1. beta-gallium(III) oxide (C2/m), Fe at the Ga position complexed with Hf at the Ga position (Fe_Ga–Hf_Ga), charge +1, spin 5/2, on the Ga site with 6 O at a mean 2.00 Å and the Ga site with 6 O at a mean 2.00 Å, about C1 symmetry, nucleus: Ga with 4 O at 1.83 to 1.86 Å, 3.29 Å from the atom with the most spin: DFT-HSE06 (remark: the isotropic part lacks core polarization) principal ⁶⁹Ga hyperfine value (smallest in size) 4.22 MHz, principal ⁶⁹Ga hyperfine value (middle in size) 4.81 MHz, principal ⁶⁹Ga hyperfine value (largest in size) 7.01 MHz